Simulation summary

NiAl₃ [Pnma], cementite-type structure, axes c < a < b, in tension along [100], other stresses relaxed by DFT (PBEsol) → true tensile stress (at 15% tensile strain) 11.7 GPa